formula	system	functional	remark	formation energy E_f with respect to gaseous SiH₄, HCl and H₂ [eV]	E_ads − E_ads(clean surface), positive if weaker [eV]
SiH₂Cl on Mo₃Si(110) with Si termination and an F precoverage of 17.7 per nm²	simulation cell of 1.35 nm² in the surface plane	rev-vdW-DF2	this method missed its lab check on clean surfaces; the surface itself rearranges	0.63	2.61